{"formula": "isolated neutral Sr–Cd atom pair", "case": "lowest-energy state found, zero impact parameter, as a function of c.m. collision energy", "xc": "scalar-relativistic r2SCAN", "remark": "not checked against measurements", "internuclear separation at closest approach for E = 1000 eV [angstrom]": 0.683, "internuclear separation at closest approach for E = 3000 eV [angstrom]": 0.4806}